Computed values

| compound | space group | case | functional | remark | result |
|---|---|---|---|---|---|
| Cu3Au-type MnNi3 | - | Mo-on-Ni substitution, Mo doping level: 16.7% | r²SCAN | doubtful: the average over energy may be far from the value at the Fermi level itself, and can even change the other way | density of electronic states g(E) within roughly 0.4 eV on either side of the Fermi level 0.650 states/eV per atom; spin polarization around the Fermi energy -44.82 % |
| TaWSe3Te | Imm2 | neutral W vacancy, 24-atom cell | rVV10 | - | density of electronic states g(E) within roughly 0.4 eV on either side of the Fermi level 0.548 states/eV per atom |
| A15 V3Au | - | Ta-on-Au substitution, site fraction 1/8 | M11-L | - | density of electronic states g(E) within roughly 0.4 eV on either side of the Fermi level 1.266 states/eV per atom |
| Ti2GaC MAX phase | P6_3/mmc | Bi-on-Ti substitution, site fraction 1/16 | r²SCAN | - | density of electronic states g(E) within roughly 0.4 eV on either side of the Fermi level 0.375 states/eV per atom |
| Ta4Nb2MoWCo4 | Amm2 | - | r2SCAN+rVV10 | - | density of electronic states g(E) within roughly 0.4 eV on either side of the Fermi level 0.860 states/eV per atom; ΔE_mix vs. Fmm2 Ta2NbMoCo2 and Fmm2 Ta2NbWCo2 -0.298 meV/atom |
| La4Pt3Cu | Pmm2 | neutral Cu interstitial, 32-atom cell | r2SCAN+SOC | - | density of electronic states g(E) within roughly 0.4 eV on either side of the Fermi level 0.714 states/eV per atom |
| SnGeTe3 | - | Al-on-Ge substitution in a sheet, site fraction 1/6 | GGA-PBEsol | doubtful: the average over energy may be far from the value at the Fermi level itself, and can even change the other way | density of electronic states g(E) within roughly 0.4 eV on either side of the Fermi level 0.387 states/eV per atom |
| Ta-Mn-Rh compound TaMnRh6 | P4/mmm | Nb-on-Ta substitution, site fraction 1/4 | GGA-PBEsol | - | density of electronic states g(E) within roughly 0.4 eV on either side of the Fermi level 0.931 states/eV per atom; spin polarization around the Fermi energy 24.74 %; net magnetic moment of the simulation cell (spin only) 11.19 μB; largest local magnetic moment (spin contribution) 3.156 μB |
| Mn-Pd compound MnPd10 | C2/m | - | HSE06 | - | density of electronic states g(E) within roughly 0.4 eV on either side of the Fermi level 0.573 states/eV per atom; spin polarization around the Fermi energy -61.20 %; largest local magnetic moment (spin contribution) 4.427 μB |
| Y-Ag compound Y5Ag | P4/mmm | - | LDA | - | density of electronic states g(E) within roughly 0.4 eV on either side of the Fermi level 1.344 states/eV per atom |
| Nb-In compound NbIn | I4/mmm | neutral vacancy on the Nb sublattice, cell size N_atoms = 24 | GGA-PBEsol | - | density of electronic states g(E) within roughly 0.4 eV on either side of the Fermi level 0.627 states/eV per atom |
| Zr4AuC2As | P-6m2 | Ta-on-Zr substitution (site 2 of 2), site fraction 1/16 | r2SCAN+SOC | - | density of electronic states g(E) within roughly 0.4 eV on either side of the Fermi level 0.480 states/eV per atom |
| Cd6SSe5 | Cmmm | neutral Cd vacancy (site 2 of 4), 24-atom cell | HSE06 | - | density of electronic states g(E) within roughly 0.4 eV on either side of the Fermi level 0.469 states/eV per atom |
| Hf4N (hafnium nitride) | Cmmm | - | GGA-PBEsol | - | density of electronic states g(E) within roughly 0.4 eV on either side of the Fermi level 0.635 states/eV per atom |
| HfZr3Co4Ni4In4 | P-43m | - | r²SCAN | - | density of electronic states g(E) within roughly 0.4 eV on either side of the Fermi level 0.287 states/eV per atom; spin polarization around the Fermi energy 37.42 %; largest local magnetic moment (spin contribution) 1.590 μB; ΔE_mix vs. F-43m HfCoNiIn and F-43m ZrCoNiIn 0.107 meV/atom |
| HfZrAsP | P-6m2 | - | r²SCAN | - | density of electronic states g(E) within roughly 0.4 eV on either side of the Fermi level 0.277 states/eV per atom |